| Formula | Symmetry | System | Functional | Remark | Result |
|---|---|---|---|---|---|
| orthorhombic MgHf2O5 | Cmcm | - | r2SCAN | - | cell volume per atom 13.2 Å³/atom |
| cubic CaCu3Co4O12 | Im-3 | - | r2SCAN | the magnetic order is undecided | largest atom-resolved magnetic moment 0.16 μ_B; saturation magnetization 0.07 T; abs((N_↑ − N_↓)/(N_↑ + N_↓)) at EF 97 % |
| orthorhombic BaIn2Te4 | Cccm | - | r2SCAN+rVV10, without spin-orbit coupling, at 300 K | - | electron DOS mass 1.72 m₀; hole DOS mass 0.83 m₀ |
| rhombohedral MgHfTaN3 | R3m | - | r2SCAN | - | cell volume per atom 11.0 Å³/atom |
| monoclinic Y7Cr8O24 | Pm | - | r2SCAN | - | bulk modulus K 202 GPa |
| In5SnSb3Te | P1 | - | HSE06+D3 | - | formation energy from the elements -0.12 eV per atom |
| InGa3Te4 | P3m1 | (11-20) surface | r2SCAN+rVV10 | - | γ_surf 0.65 J/m² |
| tetragonal ZrTaIr2SnSb(101) | P-4m2 | - | PBEsol | may be polar | γ_surf 1.92 J/m² |
| tetragonal ThAl4C4 | I4/m | - | r2SCANh | - | magnetic moment per atom 0.00 μ_B/atom |
| orthorhombic Sr2RuO4 | Pbam | - | HSE06 | - | calculated Eg^dir 2.66 eV |
| Li2ZnSiTeSe3 | Pmn21 | - | r2SCAN+rVV10 | - | formation energy from the elements -0.85 eV per atom |
| Mg3ZnO4 | I-43m | - | r2SCAN | - | volumetric mass density 4.47 g/cm³; decomposition energy (negative if stable) 24 meV atom⁻¹; cohesive energy per atom 4.86 eV per atom |
| orthorhombic V2GaB2 | Cmmm | - | PBEsol | - | shear modulus μ 135 GPa; Young's modulus 335 GPa |
| tetragonal YNi3Ge3(001) | P4/nmm | NSP calculation | r2SCAN | - | work function φ 4.74 eV |
| hexagonal Si4O7Te | P-62c | - | r2SCAN, with faces that a learned potential relaxed and DFT didn't | - | formation energy of a 5 nm nanoparticle from MLIP-relaxed slabs (no DFT relaxation) -2.437 eV per atom |
| hexagonal ScHfFe4 | P63mc | - | r2SCAN | - | formation energy from the elements -0.20 eV per atom |
| orthorhombic SrMgVO5 | P212121 | - | r2SCAN+U | - | bulk modulus K 66 GPa |
| triclinic PbSc7In7ZrF48 | P1 | - | r2SCAN0 | - | volumetric mass density 3.77 g/cm³; decomposition energy (negative if stable) 28 meV atom⁻¹ |
| trigonal BiCoTeO6(0001) | P-31c | NSP calculation | r2SCAN | may be polar | γ_surf 1.95 J/m² |
| hexagonal Li2Ni4O5 | P63mc | - | r2SCAN+U+rVV10 | - | volumetric mass density 5.69 g/cm³; decomposition energy (negative if stable) 33 meV atom⁻¹ |
| UGeTe4 | Cmc21 | - | PBEsol | - | ΔE(f → empty bands) in the Hubbard-I limit 3.5 eV |
| cubic NiGe2F6 | Pa-3 | - | harmonic phonons (r2SCAN+U, with PBEsol+U's Born charges) | - | minimum Γ-point optical phonon frequency using r2SCAN with a Hubbard U correction (imaginary modes negative) 53 cm⁻¹; r2SCAN+U maximum zone-center phonon frequency without the nonanalytic correction 544 cm⁻¹; minimum phonon frequency over cell-doubling q-points calculated with r2SCAN+U (negative values indicate imaginary modes) 38 cm⁻¹; lowest phonon frequency ω_min in r2SCAN+U (negative if imaginary, otherwise set to 0) 0 cm⁻¹; highest r2SCAN+U phonon frequency 551 cm⁻¹; r²SCAN+U mean phonon frequency ⟨ω⟩ 254 cm⁻¹ |
| D023 Pd3Tl(112) | - | - | r2SCAN | - | γ_surf 1.30 J/m² |
| orthorhombic LaPr2AlN4(310) | Ima2 | - | r2SCAN+rVV10 | - | γ_surf 1.43 J/m² |